* amorphous phase of In-Ga-Zn-O with 3:2:1 cation stoichiometry, O atom (bonded to 3 In and 1 Ga; 3.37 Å from the defect) at interstitial H (charge -1; as a hydroxyl; nearest metals In at 2.6 Å, In at 2.6 Å, Ga at 2.7 Å, In at 2.7 Å and Ga at 3.0 Å): r2SCAN (remark: such values missed their lab check; a learned potential made the glass; it may ionize in a larger cell; metals trap two of the electrons, and in HSE06 such forms are almost never as stable as charge +1) ¹⁷O quadrupole coupling C_Q (eQV_zz/h) -1.19 MHz, asymmetry ηQ of the quadrupole coupling tensor 0.40